DFT results

| Crystal | Symmetry | Case | Method | Remark | Substitution energy [eV] |
|---|---|---|---|---|---|
| Heusler ZrAu2In | Fm-3m | copper incorporated on the gold sublattice, sublattice concentration 1/16 | DFT (PBEsol) | - | 0.63 |
| Mg2TiO4 | P4_122 | arsenic incorporated on the magnesium sublattice (6-fold site), sublattice concentration 1/8 | vdW-DF | doubtful: it includes the strain energy of another functional's geometry | 6.70 |
| MgCdZn2O4 | I-4 | arsenic incorporated on the oxygen sublattice, sublattice concentration 1/16 | hybrid DFT (HSE06) | doubtful | 5.50 |
| Ti2TaRu4Al | R3m | Sc substituting for Ta, 1 in 4 | hybrid DFT (HSE06) | - | 0.49 |